DFT results

We ran DFT (r2SCAN) on the (100) surface of GdMnO3 (Pnma) (remark: on (100), with the saddle 0.97 eV below the gas) and found that its energy barrier for dissociative chemisorption of H2O(g) with the chosen functional is 0.00 eV.
We ran DFT (r2SCAN) on the (001) surface of Sr3Ga2O6 (I4/mmm) (remark: on (001), with the saddle 0.64 eV below the gas) and found that its energy barrier for dissociative chemisorption of H2O(g) with the chosen functional is 0.00 eV.
When the (001) surface plane of Zr3GeO8 (I-42m, tetragonal) is calculated with DFT (r2SCAN) (remark: on the second side of (001), with the saddle 0.89 eV below the gas), the energy barrier for dissociative chemisorption of H2O(g) with the chosen functional is 0.00 eV.
When the (011) surface plane of BaZn2O3 (Immm, orthorhombic) is calculated with DFT (r2SCAN) (remark: on (011), with the saddle 1.01 eV below the gas), the energy barrier for dissociative chemisorption of H2O(g) with the chosen functional is 0.00 eV.